First-principles data

Q: What does r2SCAN give for an O interstitial defect next to a substitutional N impurity (O_i–N_Ge) in Ge (at the measured lattice, charge 0, C1 symmetry, atom: the defect's O, with 2 Ge as neighbours) (remark: the cell may be too small)?
A: The Ge–O–Ge bond angle is 137 deg.

Q: What does r2SCAN give for F trapped at a vacancy of Ta in tantalum aluminum carbide (Ta2AlC) (P6_3/mmc) (F coordination: 3 Al + 1 Ta)?
A: The energy quantum of the softest of the three localised fluorine vibrations with the host held fixed is 32 meV, the F vibrational energy ħω (middle of three modes, frozen host lattice) is 32 meV and the highest vibrational mode energy ħω of F (host atoms fixed) is 34 meV.

Task: estimate the r2SCAN result for a Zn atom (bonded to 3 O; to 4 O without the defect; 2.38 Å from the defect) at an O vacancy (charge +2; the missing O was bonded to 1 Ga and 2 Zn; nearest metals Ga at 2.3 Å, Zn at 2.4 Å, Zn at 2.9 Å, Ga at 2.9 Å and Ga at 3.1 Å) in amorphous oxide of Ga and Zn in the atomic ratio 1:1 (remark: not checked against measurements; a learned potential made the glass; without the cell's charged background, about 0.2 eV higher per unit of positive charge; with the core hole its sign may differ).
Answer: Zn 1s BE shift (initial state only) vs. mean Zn BE of the defect-free film 0.82 eV and defect-induced initial-state shift in the Zn 1s binding energy of the same atom 1.16 eV

Q: What does r²SCAN with semicore states give for an O atom (bonded to 2 In, 1 Ga and 1 Zn at 1.84 to 2.52 Å) in a-InGaZnO (In:Ga:Zn = 4:1:1) (defect-free, melt-quenched sample 5) (remark: such values missed their lab check; a learned potential made the glass)?
A: The electric quadrupole coupling constant C_Q of the O-17 nucleus is -3.20 MHz.